Calculated properties

freestanding (100)-oriented ZrO2 thin film 6 cation layers thick, cut from the ferroelectric orthorhombic Pca2_1 phase, c as the polar axis, uptake of 4 H2O per surface in a 26 Å² cell
functional: r2SCAN+rVV10
remark: this method missed its lab check
E_surf (mean of both faces, relative to the crystal and free H2O at 0 K): -1.06 J/m2
ΔE_ads per H2O vs. the bare slab (exothermic if negative): -1.134 eV

freestanding (101)-oriented Hf0.5Zr0.5O2 thin film 8 cation layers thick, cut from the ferroelectric orthorhombic Pca2_1 phase, c as the polar axis, Hf layers alternating with Zr layers, 37 Å² surface cell with 4 H2O added to each side and 1 H⁺ removed from the positive side and placed on the negative side
functional: r2SCAN+rVV10
remark: not checked against measurements
E_surf (mean of both faces, relative to the crystal and free H2O at 0 K): -0.50 J/m2
energy with respect to the bulk monoclinic (P21/c) phase and isolated H2O at 0 K: -105.7 meV per cation
parent bulk phase energy with the monoclinic (P21/c) bulk set to zero: 38.7 meV per cation
cumulative H2O adsorption energy per cell on the initially bare film (negative if energetically favoured): -12.449 eV

freestanding (111)-oriented HfO2 thin film 5 cation layers thick, cut from the ferroelectric orthorhombic Pca2_1 phase, polar axis [001], adsorbed species: NH2⁻ (positive face) and H⁺ (negative face), 1 each per 45 Å²
functional: r2SCAN on r2SCAN+rVV10 geometries
remark: not checked against measurements
E_surf (mean of both faces, relative to the crystal and free NH3 at 0 K): 1.15 J/m2
energy with respect to the bulk monoclinic (P21/c) phase and isolated NH3 at 0 K: 382.9 meV per cation
parent bulk phase energy with the monoclinic (P21/c) bulk set to zero: 61.7 meV per cation
energy of reaction of the pristine film with NH3, per charge pair formed on its faces (negative if exothermic): -1.996 eV